DFT results

rev-vdW-DF2//r2SCAN+rVV10 run on a-SiO₂ with an OH site density of 4.1 sites/nm², tricarbonyl(trimethylenemethane)ruthenium adsorbed on a full inhibitor layer of phenylphosphonic acid (bound by PhPO3H2 + OH* → PC6H6O3* + H2O; 3.4 per nm²), less one molecule per cell,, A = 1.45 nm² per cell (remark: not checked against measurements; one patch of a glass that a learned potential made; the slab has a lower form) finished: molecular E_ads, negative for exothermic adsorption = -0.74 eV